Simulation summary

interstitial hydrogen in amorphous indium gallium zinc oxide (In:Ga:Zn = 5:1:6) (simulation cell of 162 atoms, sample ID 6) was studied in HSE06 + transition-state theory with r2SCAN prefactors (remark: a learned potential made the glass; the activation energy is too high, to judge by measurements), where its activation energy for defect diffusion (charge +1, 100–400 °C) equals 0.85 eV and its log10 D_0 (cm²/s), q = +1, 100–400 °C equals -2.2. interstitial H in non-crystalline In-Sn oxide of metal ratio In:Sn = 9:1 (simulation cell of 153 atoms, sample ID 6) was studied in HISS + transition-state theory with r2SCAN prefactors (remark: a learned potential made the glass; the activation energy is too high, to judge by measurements on In-Ga-Zn oxides), where its activation energy for defect diffusion (charge +1, 100–400 °C) equals 1.59 eV and its log10 D_0 (cm²/s), q = +1, 100–400 °C equals -0.5. interstitial H in non-crystalline In-Ge oxide of metal ratio In:Ge = 5:1 (simulation cell of 155 atoms, sample ID 6) was studied in r2SCAN + transition-state theory (remark: a learned potential made the glass; the activation energy is too high, to judge by measurements on In-Ga-Zn oxides), where its activation energy for defect diffusion (charge +1, 100–400 °C) equals 0.98 eV and its log10 D_0 (cm²/s), q = +1, 100–400 °C equals -3.2. Within r2SCAN + transition-state theory, interstitial H in non-crystalline In-Sn oxide of metal ratio In:Sn = 5:1 (simulation cell of 155 atoms, sample ID 2) (remark: a learned potential made the glass; the activation energy is too high, to judge by measurements on In-Ga-Zn oxides) is found to have an activation energy for defect diffusion (charge +1, 100–400 °C) of 1.40 eV and a log10 D_0 (cm²/s), q = +1, 100–400 °C of -2.4. interstitial hydrogen in amorphous indium tin zinc oxide (In:Sn:Zn = 4:1:1) (simulation cell of 150 atoms, sample ID 6) was studied in DD-PBE0 + transition-state theory with r2SCAN prefactors (remark: a learned potential made the glass; the activation energy is too high, to judge by measurements on In-Ga-Zn oxides), where its activation energy for defect diffusion (charge +1, 100–400 °C) equals 1.40 eV and its log10 D_0 (cm²/s), q = +1, 100–400 °C equals -1.2. Within HSE06 (relaxed in HSE06) + transition-state theory with r2SCAN prefactors, interstitial H in amorphous In-Ga-Sn oxide (In:Ga:Sn = 4:1:1) (155-atom sample no. 5) (remark: a learned potential made the glass; the activation energy is too high, to judge by measurements on In-Ga-Zn oxides) is found to have an activation energy for defect diffusion (charge +1, 100–400 °C) of 1.42 eV and a log10 D_0 (cm²/s), q = +1, 100–400 °C of -1.1. interstitial H in non-crystalline Ga-Zn oxide of metal ratio Ga:Zn = 1:2 (simulation cell of 156 atoms, sample ID 3) was studied in HISS + transition-state theory with r2SCAN prefactors (remark: a learned potential made the glass; the activation energy is too high, to judge by measurements), where its activation energy for defect diffusion (charge +1, 100–400 °C) equals 1.55 eV and its log10 D_0 (cm²/s), q = +1, 100–400 °C equals -0.8. Within r2SCAN + transition-state theory, interstitial H in non-crystalline In-Ti oxide of metal ratio In:Ti = 5:1 (simulation cell of 155 atoms, sample ID 6) (remark: a learned potential made the glass; the activation energy is too high, to judge by measurements on In-Ga-Zn oxides) is found to have an activation energy for defect diffusion (charge +1, 100–400 °C) of 1.31 eV and a log10 D_0 (cm²/s), q = +1, 100–400 °C of -1.8.